First-principles data

Compound  Space group  Functional  Bulk modulus B0 [GPa]
V2Ta4C  Fd-3m  r2SCAN  219
Ti5B4C3  Cmmm  r2SCAN  260